Calculations on AlCr2V2 (R-3m) with r²SCAN yield a (ρλ)_max (worst transport axis) of 25.0 ×10⁻¹⁶ Ω m².

With r²SCAN, we obtain for Ni2USiC (Cmcm) a (ρλ)_max (worst transport axis) of 33.6 ×10⁻¹⁶ Ω m².

Calculations on TiPd2Zn (I4/mmm) with r²SCAN yield a (ρλ)_max (worst transport axis) of 60.4 ×10⁻¹⁶ Ω m².

With r²SCAN, we obtain for AuScSi (P2_1/m) a (ρλ)_max (worst transport axis) of 119 ×10⁻¹⁶ Ω m².

With r²SCAN, we obtain for In4Rh2Ba3 (C2/m) a (ρλ)_max (worst transport axis) of 45.5 ×10⁻¹⁶ Ω m².

With r²SCAN, we obtain for ZrFe (Cmcm) a (ρλ)_max (worst transport axis) of 33.6 ×10⁻¹⁶ Ω m².

With r²SCAN, we obtain for Mo5V5Si6 (Amm2) a (ρλ)_max (worst transport axis) of 33.9 ×10⁻¹⁶ Ω m².

Calculations on Zn5Co6Ge (P2/m) with r²SCAN yield a (ρλ)_max (worst transport axis) of 14.0 ×10⁻¹⁶ Ω m² and a current spin polarization of 65 %.

Calculations on Zn15Cu2Hf2 (R-3m) with r²SCAN yield a (ρλ)_max (worst transport axis) of 18.7 ×10⁻¹⁶ Ω m².

Calculations on BaIn6Ge2 (P4/mmm) with r²SCAN yield a (ρλ)_max (worst transport axis) of 14.6 ×10⁻¹⁶ Ω m².

Calculations on MnAgSrTe3 (P2_1/m) with r²SCAN+rVV10 yield a (ρλ)_max (worst transport axis) of 58.6 ×10⁻¹⁶ Ω m² and a current spin polarization of 91 %.

With r²SCAN+rVV10, we obtain for CoTeI (Pmmn) a (ρλ)_max (worst transport axis) of 166 ×10⁻¹⁶ Ω m².

Calculations on La3Rh4Ga2 (C2/m) with r²SCAN yield a (ρλ)_max (worst transport axis) of 29.7 ×10⁻¹⁶ Ω m².

With r²SCAN, we obtain for Mg4Cu3 (P6/mmm) a (ρλ)_max (worst transport axis) of 13.6 ×10⁻¹⁶ Ω m².

With r²SCAN, we obtain for AlGa4Pt3La2 (P-4m2) a (ρλ)_max (worst transport axis) of 35.3 ×10⁻¹⁶ Ω m².

Calculations on TaTiSc2N4 (P2/m) with r²SCAN yield a (ρλ)_max (worst transport axis) of 11.9 ×10⁻¹⁶ Ω m².

Calculations on Eu2CoS2O14Te2 (P-1) with r²SCAN+U yield a (ρλ)_max (worst transport axis) of 637 ×10⁻¹⁶ Ω m² and a current spin polarization of 100 %.

With r²SCAN, we obtain for Zn4Pt2Ba3 (C2/m) a (ρλ)_max (worst transport axis) of 33.9 ×10⁻¹⁶ Ω m².

With r²SCAN, we obtain for Sr2AgAl7 (P4mm) a (ρλ)_max (worst transport axis) of 150 ×10⁻¹⁶ Ω m².

With r²SCAN, we obtain for BiAlTi6 (Amm2) a (ρλ)_max (worst transport axis) of 34.5 ×10⁻¹⁶ Ω m².

Calculations on Sc6SbP2Se3 (C2/m) with r²SCAN yield a (ρλ)_max (worst transport axis) of 41.3 ×10⁻¹⁶ Ω m².

Calculations on ZrNb2V9 (R-3m) with r²SCAN yield a (ρλ)_max (worst transport axis) of 27.4 ×10⁻¹⁶ Ω m².

Calculations on Al2Ag10Sr (Fmmm) with r²SCAN yield a (ρλ)_max (worst transport axis) of 18.8 ×10⁻¹⁶ Ω m².

With r²SCAN, we obtain for SnCoY (C2/m) a (ρλ)_max (worst transport axis) of 28.5 ×10⁻¹⁶ Ω m².

With r²SCAN, we obtain for IrRuZr6 (I4/mmm) a (ρλ)_max (worst transport axis) of 26.9 ×10⁻¹⁶ Ω m².

Calculations on ZrY3S6 (R-3) with r²SCAN yield a (ρλ)_max (worst transport axis) of 946 ×10⁻¹⁶ Ω m² and a current spin polarization of 99 %.

With r²SCAN, we obtain for Pt2IrRh (I-4m2) a (ρλ)_max (worst transport axis) of 7.40 ×10⁻¹⁶ Ω m².

Calculations on RhBa2P (Amm2) with r²SCAN+rVV10 yield a (ρλ)_max (worst transport axis) of 226 ×10⁻¹⁶ Ω m².

Calculations on Pt2Ta3Ti3 (Pmm2) with r²SCAN yield a (ρλ)_max (worst transport axis) of 23.3 ×10⁻¹⁶ Ω m².

With r²SCAN, we obtain for RhNdGe2 (Cmcm) a (ρλ)_max (worst transport axis) of 38.6 ×10⁻¹⁶ Ω m².

Calculations on Sc8Ru2In (Imm2) with r²SCAN yield a (ρλ)_max (worst transport axis) of 63.0 ×10⁻¹⁶ Ω m².

With r²SCAN+rVV10, we obtain for Cu2SrBa (P-6m2) a (ρλ)_max (worst transport axis) of 29.3 ×10⁻¹⁶ Ω m².